First-principles data

* Ag$_3$Sc$_2$ [I4/mmm], neutral Sc vacancy (VSc), 25-site supercell, μ_Sc at the Sc-rich limit: DFT (LDA) (remark: doubtful: it includes the strain energy of another functional's geometry) defect formation energy 2.9 eV
* Y2ZrO5 [C2/c], neutral Y interstitial, 32-atom cell, from the pure elements: DFT-HSE06 (remark: doubtful: it includes the strain energy of another functional's geometry) defect formation energy 4.1 eV
* AuPd$_3$P$_8$ [R$\bar{3}$], neutral Pd vacancy (VPd), pure-element reservoirs, 24-atom supercell: DFT-r2SCAN defect formation energy 4.3 eV
* AgAu$_4$La$_2$Ge$_3$ [P$\bar{4}$m2], neutral Ge on the Au site (GeAu) (site 2 of 3), pure-element reservoirs, 30-atom supercell: PET-OMat-S (machine-learned potential) defect formation energy 0.8 eV